First-principles data

crystal & space group & case & theory & result \\
\hline
WRu2Os & Cmcm & (221) surface & r²SCAN & specific surface energy 3.18 J/m2 \\
Co$_2$GeAs$_3$ & Pm & - & r²SCAN & ΔE$_f$ -0.20 eV per atom \\
SrZnO$_2$ (strontium zinc oxide) & P3$_1$21 & - & r²SCAN & shear modulus G 33 GPa; E 89 GPa \\
Na$_2$Ti$_4$O$_9$ (sodium tetratitanate) & C2/m & - & PBEsol & bulk modulus B 127 GPa \\
Re$_3$WC$_2$ & P$\bar{6}$m2 & - & r²SCAN & bulk modulus B 408 GPa \\
SiS & P21/c & - & the study of doping limits (r2SCAN+rVV10, against HSE06's band edges) & VBM-referenced Fermi energy at the hole-doping limit -1.53 eV; n-type dopability limit below the conduction-band minimum (CBM) -0.84 eV \\
La$_5$Te$_4$ & I4/m & - & r²SCAN & ΔE$_f$ -1.54 eV per atom \\
K3HgInS4 & P212121 & S vacancy & the study of a defect in HSE06 (with r2SCAN's lattice and size correction) & depth of the defect donor level from the conduction band edge (HSE06 hybrid functional) 1.83 eV; energy distance from the anion vacancy's deepest charge transition level to the closer band edge with the HSE06 hybrid functional 1.06 eV \\